Simulation summary

Within r²SCAN+rVV10, orthorhombic lanthanum indium oxide is found to have a formation energy of -2.86 eV/atom.